compound & space group & system & functional & remark & result \\
\hline
Ga vacancy near the interface of a HfO2 layer on a GaN(0001) substrate & - & depth 1.6 Å in GaN, interface 2 = N-polar (000-1) GaN meeting HfO2, 4 N nearest neighbours & HSE06 hybrid DFT & one site in one model; one charge is only metastable; includes a wider rearrangement of the stack; not converged with the cell's size; this method missed its lab check & -1/-2 trap level above the GaN valence band edge 3.42 eV; trap level (-1/-2) below E_C of GaN -0.21 eV; thermodynamic charge-state transition energy (-1/-2) measured from the valence band top of amorphous HfO2 4.09 eV; E_c − E(-1/-2), amorphous HfO2 1.46 eV \\
monoclinic hafnium(IV) oxide & - & chromium atom occupying a hafnium lattice site, q = -1, S = 3/2, n_def = 1×10²⁰ cm⁻³, without phonon–carrier scattering, orientational average & r²SCAN + T-matrix and Boltzmann transport & this method missed its lab check on dopants that give free carriers; the defect's scattering is probably a little low; leaves out scattering by the defect's spin or reorientation; the host's anharmonic force constants fit less well than usual & κ_L (300 K, boundary MFP 20 nm) 4.95 W m⁻¹ K⁻¹; κ_L (300 K, boundary MFP 100 nm) 7.61 W m⁻¹ K⁻¹; κ_L (300 K, boundary MFP 1000 nm) 10.6 W m⁻¹ K⁻¹ \\
amorphous GaZnO_x (Ga/Zn = 1/2) & - & Zn atom (bonded to 4 O; 2.94 Å from the defect) at an O vacancy with one H 3.9 Å away (charge -1; as H on metal; the missing O was bonded to 4 Zn; the metals nearest to the vacant site are Zn at 1.6 Å, Zn at 1.8 Å, Zn at 1.9 Å, Zn at 2.1 Å and Zn at 2.9 Å) & HSE06 on r²SCAN geometries & such values missed their lab check; a learned potential made the glass; it may ionize in a larger cell; metals trap two of the electrons, and in HSE06 such forms are almost never as stable as charge +1 & ⁶⁷Zn NQCC (C_Q) 19.2 MHz \\
amorphous InGaZnO4 slab bearing 6.9 OH per square nanometer of surface & - & band of the O-H stretch of hydrogen-bonded OH bonded to Ga and In (the higher in wavenumber of 2 such; one mode per cell) at the reacting site before the step O-H* + O-SiH2(NEt2)* → (O)2SiH2* + HNEt2 (earlier: SiH2(NEt2)2 binds at O-H and loses NEt2 as HNEt2), cell area 1.2 nm² & DFT (PBEsol) & not checked against measurements; one small patch, and a learned potential made the glass & out-of-plane IR intensity per cell 11 km/mol \\
amorphous-phase Nb2O5 & - & reaction Nb-O + NH3 → Nb-NH2 + H-O of one molecule with one Nb-O bond, host alone without the guest molecule, one representative 2 Å bond in a 148° Nb–O–Nb linkage, with 6 O ligands on the Nb to be attacked and 2 Nb on the leaving O & r²SCAN+rVV10 & a learned potential made the glass & Bader charge on the attacked Nb atom 2.86 e; AIM charge on the departing oxygen atom -1.09 e \\
RhCl3 + SiH2Cl2 → RhHCl2 + SiHCl3 (gas-phase ligand exchange) & - & - & ωB97X-D3(BJ) & a ground state's spin is unsure & Δ‡S at 298 K and 1 bar (singlet PES, referenced to separated reactants) -184.9 J/(mol K); ΔZPE‡ (singlet, relative to separated reactants) 1.7 kJ/mol \\
β-gallium sesquioxide & C2/m & complex of a sulfur atom occupying an oxygen lattice site and a gallium vacancy, charge 0, spin 1/2, on the Ga site with 4 O at a mean 1.84 Å and the O site with 3 Ga at a mean 1.87 Å, about C1 symmetry, nucleus: O with 3 Ga at 1.92 to 1.98 Å, 2.4 Å from the atom with the most spin & r²SCAN on HSE06 geometries & a lower, rearranged state exists; in a test radical the isotropic part was over 25% off the all-electron value & isotropic hyperfine interaction with the oxygen-17 nucleus -123 MHz; anisotropic part b of the ¹⁷O hyperfine interaction (A∥ = a_iso + 2b) -35.8 MHz \\
amorphous Al2O3 film on amorphous In3GaZn2O8 & - & O atom (bonded to 3 Al at 1.77 to 2.09 Å; 0.4 Å into the amorphous Al2O3 from the interface) in a stack & HSE06 ΔSCF & atoms' shifts narrowly missed their lab check; one small model of the interface & O 1s core-level shift with respect to the mean binding energy in the a-Al2O3 interior -0.02 eV \\